amorphous InGaZnO4 of low density (4.75 g/cm³), Zn atom (bonded to 4 O at 1.90 to 2.10 Å), defect-free, quenched sample 2; HSE06 on r2SCAN geometries (remark: such values missed their lab check; a learned potential made the glass); quadrupole coupling C_Q of ⁶⁷Zn: 34.5 MHz